Compound	Space group	Method	Lowest photon energy with direct absorption coefficient α_dir ≥ 10 μm⁻¹ [eV]	Direct contribution to the absorption coefficient at 589 nm [per μm]	Limiting efficiency of a 0.5-micrometre-thick solar cell based on the direct absorption spectrum [%]
Fr₂CeCuCl₆	Fm-3m, cubic	r2SCAN+U shifted to the HSE06 gap	4.08	0.00	0.0